Simulation summary

formula & space group & case & functional & remark & result & observed \\
\hline
W$_{2}$FeLiO$_{8}$ & C2/c & - & r2SCAN & not the ground state & calculated maximum gap around the Fermi energy 1.638 eV; calculated energy separation between the highest filled and lowest empty states 1.638 eV & - \\
PtRh$_{2}$ & P$\bar{3}$m1 & - & r2SCAN & - & cell parameter a 2.723 Å; cell length c 6.663 Å; ρ 15.56 g cm⁻³; average nearest-neighbor distance 2.671 Å; shortest interatomic contact 2.645 Å & - \\
Ga$_{2}$TiZr$_{5}$C$_{2}$ & Amm2 & - & HSE06 & - & calculated band gap E$_{g}$ 0.00 eV & - \\
2H-WS2 & P63/mmc & Te substituting for W, 1 in 8 & rVV10 & - & calculated maximum gap around the Fermi energy 0.264 eV; calculated energy separation between the highest filled and lowest empty states 0.022 eV & undoped WS2 (2H, P63/mmc): band gap 1.4 eV (bulk, indirect) \\
Ga$_{12}$NiFe$_{3}$ & Amm2 & - & LDA & doubtful: it includes the strain energy of another functional's geometry & mixing energy relative to NiGa$_{3}$ and FeGa$_{3}$ in the P42/mnm structure 0.846 meV/atom & - \\
Ga$_{2}$Ca$_{3}$O$_{6}$ & I4/mmm & - & HSE12 & - & calculated band gap E$_{g}$ 3.78 eV & - \\
Pt$_{5}$Rh$_{4}$ & - & thin film exposing the (110) face, thickness ≈ 12 Å, indexed as {100} in the underlying cubic cell & HSE06 & - & workfunction 5.56 eV & - \\
Sc2AsTe & R-3m & Br substituting for Te, 1 in 7 & HSE06 & - & electronic DOS in a window of about ±0.4 eV centered on the Fermi energy 0.376 states/eV per atom & - \\